Simulation summary

Task: estimate the rMS-RPBEl result for Ti2TaAlC2 (space group P3m1).
Answer: DOS near E_F (about ±0.4 eV) 0.313 states/eV per atom

Task: estimate the HSE06 result for Y3Zn2Ga (space group C2/m).
Answer: DOS near E_F (about ±0.4 eV) 0.560 states/eV per atom